Computed values

When Cs2RbK2CuSb2 (space group R-3m) is calculated with r2SCAN+rVV10, the energy above hull is 7 meV/atom, the cohesive energy is 2.25 eV/atom, the density is 4.00 g/cm³ and the formation energy with spin-orbit coupling is -0.511 eV/atom.

We ran DFT-r2SCAN on RhAu8 (space group I4/mmm) and found that its width of hyperbolic range is 0.00 eV and its mean interband ε2 from 800 to 2500 nm is 35.